SCAN gives Ti4CoAl7 (Imm2) (-1.5% biaxial strain in the (001) plane) a density of states within about 0.4 eV of the Fermi level of 0.551 states/eV per atom.

LDA predicts that Pb4Hg3InNa8 (P-6m2, hexagonal) (+3% biaxial strain in the (0001) plane) has a density of states within about 0.4 eV of the Fermi level of 0.266 states/eV per atom, an energy relative to the unstrained cell of 11.69 meV/atom and a mean in-plane stress, positive in tension of 2.260 GPa.

r2SCAN predicts that Ni3IrSi8 (R-3m, rhombohedral) has a density of states within about 0.4 eV of the Fermi level of 0.224 states/eV per atom.

PW91 gives roaldite (Fe4N) (spins ferromagnetic) a density of states within about 0.4 eV of the Fermi level of 1.034 states/eV per atom, a spin polarisation near the Fermi level of -46.35 % and a largest spin moment on one atom of 2.856 μB. In experiments on Fe4N (Pm-3m), the ordered moment is 3 μB (for Fe, corner site).

PBEsol predicts that TaTi2HfO8 (Imm2, orthorhombic) (on the lattice of HfTi2VO8) has a density of states within about 0.4 eV of the Fermi level of 0.427 states/eV per atom, a spin polarisation near the Fermi level of 33.36 % and a largest spin moment on one atom of 0.322 μB.

PBEsol gives Ni4Ti4GeSi3 (Pm, monoclinic) a density of states within about 0.4 eV of the Fermi level of 0.536 states/eV per atom.

PBE gives Ni9PtFeMn (P4mm, tetragonal) a density of states within about 0.4 eV of the Fermi level of 1.113 states/eV per atom, a spin polarisation near the Fermi level of -33.59 % and a largest spin moment on one atom of 3.097 μB.

PBEsol predicts that Al3Mn6TaAs3 (P-6m2, hexagonal) has a density of states within about 0.4 eV of the Fermi level of 0.677 states/eV per atom, a spin polarisation near the Fermi level of 6.52 % and a largest spin moment on one atom of 1.950 μB.